{"compound": "stannite Cu2HgSnTe4", "method": "r2SCAN+rVV10", "absolute value of the nuclear quadrupole coupling constant of mercury [MHz]": 16.6, "highest nuclear quadrupole resonance frequency of mercury [MHz]": 8.29}
{"compound": "NpPd2Ge2", "space_group": "I4/mmm, #139", "method": "r²SCAN", "absolute value of the nuclear quadrupole coupling constant of germanium [MHz]": 26.6, "highest nuclear quadrupole resonance frequency of germanium [MHz]": 4.44}
{"compound": "Ba2Pt3AuSi4", "space_group": "P-4m2, #115", "method": "r²SCAN", "absolute value of the nuclear quadrupole coupling constant of gold [MHz]": 93.2, "highest nuclear quadrupole resonance frequency of gold [MHz]": 46.6}
{"compound": "Na2IrF6", "space_group": "P42/mnm, #136", "method": "r²SCAN", "absolute value of the nuclear quadrupole coupling constant of iridium [MHz]": 846, "highest nuclear quadrupole resonance frequency of iridium [MHz]": 424}
{"compound": "NiIrTeO6", "space_group": "P-31c", "method": "r2SCAN+U", "absolute value of the nuclear quadrupole coupling constant of iridium [MHz]": 414, "highest nuclear quadrupole resonance frequency of iridium [MHz]": 207}
{"compound": "GdAuAs2", "space_group": "Pnma, #62", "method": "r²SCAN", "absolute value of the nuclear quadrupole coupling constant of gold [MHz]": 161, "highest nuclear quadrupole resonance frequency of gold [MHz]": 80.8}
{"compound": "Mg2AuZn6", "space_group": "C2/m, #12", "method": "r²SCAN", "absolute value of the nuclear quadrupole coupling constant of gold [MHz]": 311, "highest nuclear quadrupole resonance frequency of gold [MHz]": 157}
{"compound": "BaIr2AsP", "space_group": "I4mm", "method": "r²SCAN", "absolute value of the nuclear quadrupole coupling constant of iridium [MHz]": 113, "highest nuclear quadrupole resonance frequency of iridium [MHz]": 60.1}
{"compound": "CaIr(BO3)2", "space_group": "R-3, #148", "method": "r²SCAN", "absolute value of the nuclear quadrupole coupling constant of iridium [MHz]": 785, "highest nuclear quadrupole resonance frequency of iridium [MHz]": 394, "principal component of the electric field gradient at the boron site [×10²¹ V/m²]": 2.84, "absolute value of the nuclear quadrupole coupling constant of boron [MHz]": 2.79, "highest nuclear quadrupole resonance frequency of boron [MHz]": 1.39}
{"compound": "HfAuZn", "space_group": "P63/mmc, #194", "method": "r²SCAN", "absolute value of the nuclear quadrupole coupling constant of gold [MHz]": 145, "highest nuclear quadrupole resonance frequency of gold [MHz]": 72.3}
{"compound": "Y3Co2Au", "space_group": "P4/mmm, #123", "method": "r²SCAN", "absolute value of the nuclear quadrupole coupling constant of gold [MHz]": 270, "highest nuclear quadrupole resonance frequency of gold [MHz]": 135}
{"compound": "VFe4Ir", "space_group": "C2/m, #12", "method": "r²SCAN", "absolute value of the nuclear quadrupole coupling constant of iridium [MHz]": 75.0, "highest nuclear quadrupole resonance frequency of iridium [MHz]": 41.6}
{"compound": "CaIr2Zn3", "space_group": "Cmcm, #63", "method": "r²SCAN", "absolute value of the nuclear quadrupole coupling constant of iridium [MHz]": 752, "highest nuclear quadrupole resonance frequency of iridium [MHz]": 381}
{"compound": "MnAu2Zn5", "space_group": "I4/mmm, #139", "method": "r²SCAN", "absolute value of the nuclear quadrupole coupling constant of gold [MHz]": 85.6, "highest nuclear quadrupole resonance frequency of gold [MHz]": 42.8}
{"compound": "Ba2Sr3In2", "space_group": "C2/m, #12", "method": "r²SCAN", "absolute value of the nuclear quadrupole coupling constant of indium [MHz]": 153, "highest nuclear quadrupole resonance frequency of indium [MHz]": 23.6}
{"compound": "Sr2Cu4AuSb3", "space_group": "P-4m2, #115", "method": "r²SCAN", "absolute value of the nuclear quadrupole coupling constant of gold [MHz]": 305, "highest nuclear quadrupole resonance frequency of gold [MHz]": 152}
{"compound": "BaIrGa", "space_group": "P63/mmc", "method": "r²SCAN", "absolute value of the nuclear quadrupole coupling constant of iridium [MHz]": 275, "highest nuclear quadrupole resonance frequency of iridium [MHz]": 138}
{"compound": "CuAu2Zn", "space_group": "P4/mmm, #123", "method": "r²SCAN", "absolute value of the nuclear quadrupole coupling constant of gold [MHz]": 40.0, "highest nuclear quadrupole resonance frequency of gold [MHz]": 20.0}
{"compound": "BaAuSb", "space_group": "P63/mmc", "method": "r2SCAN+rVV10", "absolute value of the nuclear quadrupole coupling constant of gold [MHz]": 566, "highest nuclear quadrupole resonance frequency of gold [MHz]": 283}
{"compound": "CaAu2ZnGa", "space_group": "I-4m2, #119", "method": "r²SCAN", "absolute value of the nuclear quadrupole coupling constant of gold [MHz]": 219, "highest nuclear quadrupole resonance frequency of gold [MHz]": 113}
{"compound": "TiAuAl", "space_group": "P63/mmc", "method": "r²SCAN", "absolute value of the nuclear quadrupole coupling constant of gold [MHz]": 207, "highest nuclear quadrupole resonance frequency of gold [MHz]": 103}
{"compound": "VNiIr2", "space_group": "R-3m, #166", "method": "r²SCAN", "absolute value of the nuclear quadrupole coupling constant of iridium [MHz]": 90.8, "highest nuclear quadrupole resonance frequency of iridium [MHz]": 46.4}
{"compound": "CoAuSe2", "space_group": "R-3m, #166", "method": "r²SCAN", "absolute value of the nuclear quadrupole coupling constant of gold [MHz]": 535, "highest nuclear quadrupole resonance frequency of gold [MHz]": 267}
{"compound": "NaHg2IO6", "space_group": "R-3, #148", "method": "r²SCAN", "absolute value of the nuclear quadrupole coupling constant of mercury [MHz]": 359, "highest nuclear quadrupole resonance frequency of mercury [MHz]": 179, "principal component of the electric field gradient at the iodine site [×10²¹ V/m²]": 0.27, "absolute value of the nuclear quadrupole coupling constant of iodine [MHz]": 4.56, "highest nuclear quadrupole resonance frequency of iodine [MHz]": 1.37}